DFT results

InGaZnO₄ (indium gallium zinc oxide) in #10, nearest-neighbor Hf_{In}–V_{Zn} pair, row-ordered Ga/Zn, charge state 0, S = 1/2, In site with 6 O neighbors at an average distance of 2.19 Å, approximately C1 symmetry / PBEsol on HSE06 geometries (remark: this charge is never the stable one) / net spin on all the Ga atoms -0.01 electrons / net spin on all the Hf atoms 0.00 electrons / net spin on all the In atoms 0.00 electrons / net spin on all the O atoms 0.97 electrons / net spin on all the Zn atoms 0.04 electrons